Calculated properties

formula, case, functional, remark, E_vert(-1 → -2) − EV in 4H-SiC [eV], "reorganization energy in the final charge state, q = -1 → -2 [eV]", "total mass-weighted displacement, -1/-2 [amu^½ Å]"
interstitial O near the interface of SiO2 on 4H-SiC(11-20), "1.1 Å into the 4H-SiC from interface 2, bonded to 2 Si at charge 0, bonded to 2 Si at charge -2", HSE06, one site in one model; its rebonding leaves an atom further out short of a bond; not converged with the cell's size; its depth differs with its charge; this method missed its lab check, 2.77, 0.52, 1.6